Calculated properties

| Crystal | Symmetry | Case | Theory | Remark | Result |
|---|---|---|---|---|---|
| Al3Te2Se2 | C2/m | - | DFT-r2SCAN | - | atomic volume 24 A^3/atom |
| MnCo2InN | P4/mmm | uniaxially strained by +1.6% along [001], zero transverse strain | PBEsol+DMFT | - | maximum PM-phase persistent d-shell moment 2.807 Bohr magnetons; instantaneous d-shell moment (maximum over sites) 3.132 Bohr magnetons |
| Mg3VNi4 | R-3m | uniaxially strained by -2.4% along [11-20], zero transverse strain | BEEF-vdW | - | N(E) within ~0.2 eV of E_F 0.802 states/eV per atom |
| C10H24Cu2N4O8 | P-1 | - | DFT (LDA) | not the ground state | magnetic moment per atom 0.0 μB per atom |